SiCl2CH2CHCH2(ads) → CH2CHCH2(ads) + SiCl2(ads) on PtSi(011) with Si termination, axes b < a < c
functional: RPBE//rev-vdW-DF2
activation barrier from the adsorbed reactant: 0.95 eV

the reaction SiHF2* → SiF2* + H* on Si-terminated NbSi2(10-12)
functional: optB88-vdW//rev-vdW-DF2
remark: the same calculation in rev-vdW-DF2 missed its lab check
activation barrier from the adsorbed reactant: 0.29 eV

the reaction CCHCHC* → CHCHC* + C* on Rh(111)
functional: optB88-vdW//rev-vdW-DF2
remark: the same calculation in rev-vdW-DF2 missed its lab check
activation barrier from the adsorbed reactant: 1.56 eV

bond scission of adsorbed NHNH that gives NHN* and H* on iridium (111)
functional: r²SCAN+rVV10//rev-vdW-DF2
remark: the same calculation in rev-vdW-DF2 missed its lab check
activation barrier from the adsorbed reactant: 0.90 eV
energy of the transition state relative to the gas-phase reactant: -1.51 eV

reaction Ta((CH3)3CN)(N(CH3)2)3* → Ta((CH3)3CN)(N(CH3)2)2* + N(CH3)2* on N-terminated ε-TaN(10-11)
functional: optB88-vdW//rev-vdW-DF2
remark: the same calculation in rev-vdW-DF2 missed its lab check
activation barrier from the adsorbed reactant: 0.04 eV
energy of the transition state relative to the gas-phase reactant: -4.27 eV

the reaction CHC* → CH* + C* on Ru(0001)
functional: rev-vdW-DF2
remark: this method missed its lab check
activation barrier from the adsorbed reactant: 1.04 eV

surface decomposition of (CH3)3CNH2* to (CH3)3CNH* + H* on the Al termination of Al3Ta(110)
functional: rev-vdW-DF2
remark: this method missed its lab check
activation barrier from the adsorbed reactant: 1.19 eV
energy of the transition state relative to the gas-phase reactant: 0.02 eV

the reaction SiI2OCH(CH2N(CH3)2)(CH3)* → dmap* + SiI2* on Ni/Si-terminated NiSi(111), dmap: 1-dimethylamino-2-propoxide
functional: r²SCAN+rVV10//rev-vdW-DF2
remark: the same calculation in rev-vdW-DF2 missed its lab check
activation barrier from the adsorbed reactant: 0.60 eV